molybdenum tantalum vanadium carbide MoTa2V3C3 (space group P3m1) | r²SCAN | atomic volume 12.1 Å^3/atom
magnesium hafnium titanium nitride Mg2HfTiN4 (space group P2/m), uniaxial [001] strain of +1% | PBEsol | energy relative to the unstrained structure 1.315 meV/atom | uniaxial stress (tension positive) 4.223 GPa